{"compound": "CaZn3O4", "space_group": "Amm2", "system": "(010) surface, 7.8 Å film", "method": "r2SCAN", "remark": "doubtful: the cell's symmetry or starting geometry may have kept it from a lower structure", "work function [eV]": 5.33}
{"compound": "NaYAgIn intermetallic", "space_group": "P4mm", "system": "(110)-oriented surface, slab thickness = 5.1 Å", "method": "PBE", "work function [eV]": 3.11}
{"compound": "zirconium titanium nitride (ZrTiN2)", "space_group": "R-3m", "system": "(10-10)-oriented surface, slab thickness = 5.4 Å", "method": "PBE", "work function [eV]": 3.80}
{"compound": "Zr2NiZnAl2 intermetallic", "space_group": "C2/m", "system": "(010)-oriented surface, slab thickness = 5.7 Å", "method": "PBEsol", "work function [eV]": 4.15}